At the HSE06 on r2SCAN geometries level, an O atom (bonded to 1 Ga and 3 Zn; 3.36 Å from the defect) at an O vacancy (charge 0; the missing O was bonded to 1 In, 1 Ga and 1 Zn; nearest metals Zn at 1.7 Å, In at 1.7 Å, Ga at 2.8 Å, In at 3.1 Å and Ga at 3.3 Å) in a-InGaZnO4 (low density, 5.24 g/cc) (remark: such values missed their lab check; a learned potential made the glass) shows a ¹⁷O quadrupole coupling C_Q (eQV_zz/h) of 1.02 MHz.